Simulation summary

Hf4InC2Bi (space group P-6m2) was studied in r2SCAN meta-GGA (remark: metallic, and in good metals electrons carry most of the heat), where its ratio of bulk modulus to shear modulus equals 1.62, its speed of longitudinal sound waves equals 4.50 km s⁻¹, its shear-wave speed cs equals 2.62 km s⁻¹, its mean sound velocity vm equals 2.91 km s⁻¹, its Debye temperature TD equals 331 K and its κph,min equals 0.79 W/mK.
Mo5GeB2 (space group I4/mcm) was studied in r2SCAN meta-GGA, where its absorptive part of the interband relative permittivity at 0.5 eV equals 149, its absorptive part of the interband relative permittivity at 0.75 eV equals 78, its absorptive part of the interband relative permittivity at 1 eV equals 55, its absorptive part of the interband relative permittivity at 1.25 eV equals 34, its absorptive part of the interband relative permittivity at 1.5 eV equals 21 and its absorptive part of the interband relative permittivity at 2 eV equals 15.
Ti3CaSr2O9 (space group P4/mmm) was studied in r²SCAN+SOC, where its valence-band spin splitting Δv equals 0.00 meV, its k-linear spin-splitting coefficient of the valence band equals 0.00 eV Å, its conduction-band spin splitting equals 0.00 meV and its spin-splitting coefficient αCB equals 0.00 eV Å.
Ca2LiIO6 (space group P2_1/c) was studied in r2SCAN meta-GGA, where its theoretical band gap equals 3.85 eV.
Within r2SCAN meta-GGA, ordered ZnGa0.25Al1.75 (space group P-3m1) is found to have a modulus of rigidity of 27.9 GPa, a modulus of elasticity in tension of 75.6 GPa, a Poisson's ratio σ of 0.36, a theoretical density of 4.62 g/cm^3, an inverse volume compressibility of 87.4 GPa and an AU of 0.05.
Bi3CsSe5 (space group Pnma) was studied in r²SCAN+rVV10, where its average Bader volume of Cs equals 38.2 Å^3, its average Bader volume of Bi equals 24.1 Å^3 and its average Bader volume of Se equals 36.0 Å^3.
ScNb2Ge2 (space group P4/mbm) was studied in r2SCAN meta-GGA, where its number of 4p electrons per germanium atom in filled states equals 2.9 and its Ge 4p-band center vs. EF (occupied states) equals -3.40 eV.
Sn2PdRhLa (space group P2_1/m) was studied in r2SCAN meta-GGA, where its bare Drude plasma energy equals 4.27 eV, its minimum unscreened plasma energy over polarizations equals 2.84 eV, its lowest bulk plasmon energy equals 13.10 eV, its plasmonic FOM (−Re ε/Im ε) at 633 nm equals 0.19, its absorptance averaged over the solar spectrum in the opaque limit equals 42 % and its luminous transmittance of a 10 nm thick film equals 40 %.
CrInF3 (space group C2/m) was studied in r²SCAN+U+rVV10, where its ratio of bulk modulus to shear modulus equals 2.27, its speed of longitudinal sound waves equals 3.13 km s⁻¹, its shear-wave speed cs equals 1.65 km s⁻¹, its mean sound velocity vm equals 1.84 km s⁻¹, its Debye temperature TD equals 221 K and its κph,min equals 0.58 W/mK.
PaAgNa2Cl8 (space group P2/m) was studied in r²SCAN+rVV10, where its Na-site Vzz equals 0.70 ×10²¹ V/m², its Na-site field-gradient asymmetry parameter equals 0.14, its magnitude of the Na quadrupole coupling constant equals 1.75 MHz, its highest pure quadrupole resonance frequency of sodium equals 0.879 MHz, its Ag-site Vzz equals -16.1 ×10²¹ V/m² and its Ag-site field-gradient asymmetry parameter equals 0.22.
Within r2SCAN meta-GGA, aluminum fluoride oxide (space group P4_12_12) is found to have a theoretical band gap of 5.99 eV.
NaUF5 (space group P21/c) was studied in r²SCAN+U, where its opposite-spin valence band edge below the VBM equals 3.87 eV and its E_CBM(opposite spin) − E_CBM equals 0.59 eV.
Within r2SCAN meta-GGA, RuZrSc (space group C2/m) is found to have a ρλ product along the least favorable axis of 18.0 ×10⁻¹⁶ Ω m².
ZnZrMgSc (space group F-43m) was studied in r2SCAN meta-GGA, where its ħω_p equals 2.47 eV, its root-mean-square Fermi velocity equals 2.89 ×10⁵ m/s and its ρ0 × λ equals 25.1 ×10⁻¹⁶ Ω m².
PaEuBa2O6 (space group P2_1/c) was studied in r2SCAN meta-GGA, where its saturation magnetization equals 0.41 T.
BiRa2F8 (space group Imm2) was studied in r2SCAN meta-GGA, where its average partial charge on radium by Bader partitioning equals 1.78 e, its average partial charge on bismuth by Bader partitioning equals 2.54 e and its average partial charge on fluorine by Bader partitioning equals -0.76 e.
Ga4Ru5W (space group P4/mmm) was studied in r2SCAN meta-GGA, where its W 5d partial density of states at the Fermi level per eV per W atom equals 1.29, its Ru 4d partial density of states at the Fermi level per eV per Ru atom equals 1.13, its Ga 4s partial density of states at the Fermi level per eV per Ga atom equals 0.011 and its Ga 4p partial density of states at the Fermi level per eV per Ga atom equals 0.11.
Within r²SCAN+rVV10, Rb6HCl2F3 (space group C2/m) is found to have a number of 4p electrons per rubidium atom in filled states of 6.0, a normalized first moment of the occupied Rb 4p projected density of states about the VBM of -10.27 eV, a number of 1s electrons per hydrogen atom in filled states of 1.6, a normalized first moment of the occupied H 1s projected density of states about the VBM of -0.16 eV, a number of 3p electrons per chlorine atom in filled states of 5.8 and a normalized first moment of the occupied Cl 3p projected density of states about the VBM of -2.44 eV.
Within r2SCAN meta-GGA, Am2C3N6 (space group C2/m) is found to have a ħω_p of 0.40 eV, a root-mean-square Fermi velocity of 0.95 ×10⁵ m/s, a ρ0 × λ of 316 ×10⁻¹⁶ Ω m², a lowest plasma frequency ωp of 0.17 eV, a maximum plasma energy ħω_p of 0.60 eV and a product of resistivity and electron mean free path along the most favourable axis of 151 ×10⁻¹⁶ Ω m².
Al7Ag5 (space group Amm2) was studied in r2SCAN meta-GGA, where its hyperbolic bandwidth equals 0.00 eV and its average interband ε₂ between 800 and 2500 nm equals 75.
Ho4Ir7Ge6 (space group Im-3m) was studied in r2SCAN meta-GGA, where its average partial charge on holmium by Bader partitioning equals 1.72 e, its average partial charge on iridium by Bader partitioning equals -0.97 e and its average partial charge on germanium by Bader partitioning equals -0.01 e.
Within r²SCAN+rVV10, PaHgPbBr6 (space group P-31c) is found to have an average Bader volume of Pb of 25.8 Å^3, an average Bader volume of Hg of 43.3 Å^3, an average Bader volume of Pa of 21.1 Å^3 and an average Bader volume of Br of 41.8 Å^3.
Ag3F8 (space group P2_1/c) was studied in r2SCAN meta-GGA, where its modulus of rigidity equals 12.2 GPa, its modulus of elasticity in tension equals 32.1 GPa, its Poisson's ratio σ equals 0.31, its theoretical density equals 5.28 g/cm^3, its inverse volume compressibility equals 26.7 GPa and its AU equals 2.7.
TaAcS4 (space group I4_1/amd) was studied in r²SCAN+rVV10, where its enthalpy of formation equals -1.66 eV atom⁻¹.
BaN4 (space group P-1) was studied in r2SCAN meta-GGA, where its modulus of rigidity equals 18.2 GPa, its modulus of elasticity in tension equals 47.5 GPa, its Poisson's ratio σ equals 0.31, its theoretical density equals 3.88 g/cm^3, its inverse volume compressibility equals 39.5 GPa and its AU equals 2.1.
Ga8Pd3La3 (space group Immm) was studied in r2SCAN meta-GGA, where its average Bader volume of La equals 21.6 Å^3, its average Bader volume of Pd equals 20.2 Å^3 and its average Bader volume of Ga equals 18.6 Å^3.
Ga5Ir3Ca2 (space group Ibam) was studied in r2SCAN meta-GGA, where its dNN(Ir–Ga) equals 2.45 Å and its dNN(Ca–Ir) equals 3.03 Å.
Within r2SCAN meta-GGA, SrZnAsH (space group P4/nmm) is found to have a me* of 0.23 mₑ.
Ga3ScY (space group Cmcm) was studied in r2SCAN meta-GGA, where its number of 4d electrons per yttrium atom in filled states equals 2.0, its Y 4d-band center vs. EF (occupied states) equals -2.03 eV, its number of 3d electrons per scandium atom in filled states equals 1.7, its Sc 3d-band center vs. EF (occupied states) equals -1.42 eV, its number of 4s electrons per gallium atom in filled states equals 1.0 and its Ga 4s-band center vs. EF (occupied states) equals -6.91 eV.
Within r2SCAN meta-GGA, KRh2SbAs (space group I4mm) is found to have a reflectance at 450 nm of 42 %, a reflectance at 550 nm of 46 %, a reflectance at 633 nm of 39 % and a reflectance at 650 nm of 38 %.
Within r2SCAN meta-GGA, Al5FeY (space group P4/mmm) is found to have a ρλ product along the least favorable axis of 31.5 ×10⁻¹⁶ Ω m².
Within r2SCAN meta-GGA, Ga2Ta5As (space group Fmmm) is found to have a bare Drude plasma energy of 2.97 eV, a minimum unscreened plasma energy over polarizations of 2.28 eV, a lowest bulk plasmon energy of 20.72 eV, an absorptance averaged over the solar spectrum in the opaque limit of 44 %, a luminous transmittance of a 10 nm thick film of 20 % and a hyperbolic bandwidth of 0.00 eV.